amorphous Ga-Zn-O with Ga:Zn = 1:2, Zn atom (bonded to 4 O; 3.31 Å from the defect) at an O vacancy holding two H (charge 0; as two H on metals; the missing O was bonded to 1 Ga and 3 Zn; nearest metals Ga at 1.7 Å, Zn at 2.2 Å, Zn at 2.4 Å, Zn at 2.5 Å and Zn at 3.3 Å)
functional: r2SCAN meta-GGA
remark: not checked against measurements; a learned potential made the glass; includes a lasting rearrangement of the glass; with the core hole its sign may differ
initial-state Zn 1s binding-energy shift (relative to its element's mean in the defect-free film): 0.08 eV
initial-state Zn 1s binding-energy shift (relative to the same atom without the defect): 0.20 eV

amorphous Ga-Zn-O with Ga:Zn = 1:5, Zn atom (bonded to 4 O; 3.82 Å from the defect) at an O vacancy holding two H (charge 0; as two H on metals; the missing O was bonded to 1 Ga and 3 Zn; nearest metals Ga at 1.8 Å, Zn at 2.0 Å, Zn at 2.7 Å, Zn at 2.8 Å and Zn at 3.1 Å)
functional: r2SCAN meta-GGA
remark: not checked against measurements; a learned potential made the glass; with the core hole its sign may differ
initial-state Zn 1s binding-energy shift (relative to its element's mean in the defect-free film): -0.05 eV
initial-state Zn 1s binding-energy shift (relative to the same atom without the defect): 0.25 eV